Calculated properties

When the Cs4BaCl6 (10-11) surface (No. 167) is calculated with r2SCAN+rVV10, the E_surf is 0.25 J m-2.
When the LiTl7Ti8W8O40F8 (100) surface (No. 8) is calculated with r2SCAN (remark: perhaps lowered by a distortion), the E_surf is 0.69 J m-2.
When the AlSb (110) surface (No. 216) is calculated with r2SCAN, the E_surf is 0.65 J m-2.
When the (10-10) surface of La3AgSiS7 (P63) is calculated with r2SCAN, the E_surf is 0.63 J m-2.
We ran r2SCAN on the stannite Cu2HgGeTe4 (110) surface (No. 121) and found that its E_surf is 0.36 J m-2.
We ran r2SCAN+rVV10 on the (10-2) surface of GeC6As2H18Cl4 (P21/c) and found that its E_surf is 0.13 J m-2.
We ran r2SCAN on the (111) surface of CaCu3Mn2Ru2O12 (Pn-3) and found that its E_surf is 1.74 J m-2.
When the (1-10) surface of Sr8Zr7RuO24 (P-1) is calculated with r2SCAN, the E_surf is 1.36 J m-2.
When the MgBeO2 (103) surface (No. 122) is calculated with r2SCAN, the E_surf is 1.62 J m-2.
We ran PBEsol on the Zr4AlC2 (023) surface (No. 63) and found that its E_surf is 2.01 J m-2.
We ran r2SCAN on the V2Rh5Ge (010) surface (No. 55) and found that its E_surf is 2.13 J m-2.
When the Ti3Se4 (11-20) surface (No. 176) is calculated with r2SCAN, the E_surf is 0.56 J m-2.
We ran r2SCAN on the Ta3O6N (20-1) surface (No. 8) (remark: may be polar) and found that its E_surf is 1.36 J m-2.
When the pyrochlore Lu2Sn2O7 (211) surface is calculated with r2SCAN (remark: may be polar), the E_surf is 1.92 J m-2.
When the PbSn7 (110) surface (No. 215) is calculated with r2SCAN, the E_surf is 0.66 J m-2.
When the SrMg8Zn4 (111) surface (No. 139) is calculated with r2SCAN, the E_surf is 0.81 J m-2.
We ran r2SCAN on the MgTiN2 (0001) surface (No. 166) and found that its E_surf is 2.77 J m-2.
We ran PBEsol on the (20-1) surface of Sc2CoSi2 (C2/m) (no spin) and found that its E_surf is 1.43 J m-2.
We ran r2SCAN on the Lu3Pd (021) surface (No. 62) and found that its E_surf is 1.25 J m-2.
When the (0001) surface of IrTe2 (P-3m1) is calculated with r2SCAN+rVV10, the E_surf is 0.41 J m-2.
We ran r2SCAN+rVV10 on the Li2CdSnSe4 (310) surface (No. 33) and found that its E_surf is 0.44 J m-2.
When the AgCd2AlTe4 (102) surface (No. 121) is calculated with r2SCAN+rVV10, the E_surf is 0.42 J m-2.
When the Zr3Ge (210) surface (No. 86) is calculated with r2SCAN, the E_surf is 1.87 J m-2.
When the ordered Zr0.5Ti0.5Zn (212) surface (No. 123) is calculated with r2SCAN (remark: perhaps lowered by a distortion), the E_surf is 2.00 J m-2.